First-principles data

With rSCAN, we obtain for Ga2Al2Te5S (space group Cm) (remark: doubtful: it includes the strain energy of another functional's geometry) a mixing energy relative to GaAlS₃ and GaAlTe₃ in the Cmc21 structure of 35.82 meV/atom.